Calculated properties

- TiO2 (titanium(IV) oxide) (P3221), +2.4% biaxial strain parallel to (0001), zero out-of-plane strain: GFN1-xTB (tight binding) (remark: doubtful) electron effective mass 2.05 m_0 [experiment: unstrained TiO2 (anatase, I41/amd): electron mass 1 m_e (smallest effective mass, slightly oxygen-deficient)]
- GeMg2O6Sn (R3), +1.6% [1-100] uniaxial strain, lateral dimensions fixed: vdW-DF-C09 electron effective mass 0.29 m_0
- Ge2MgO6Zn (R3), +2.4% [11-20] uniaxial strain, lateral dimensions fixed: mBJ electron effective mass 0.37 m_0
- ZnSnN2 (zinc tin nitride) (R-3m), in the unit cell of ZnGeN2: LDA electron effective mass 0.31 m_0
- BaPbTi2O6 (Pmm2), on the lattice of BaPbZr2O6: PBE (remark: doubtful) electron effective mass 0.89 m_0
- BeS2Zn (R3m): PBEsol electron effective mass 0.40 m_0
- Al2GaNP2 (Imm2): LDA electron effective mass 0.15 m_0
- AsBN2 (R3m): r2SCAN+rVV10 (remark: doubtful) electron effective mass 0.66 m_0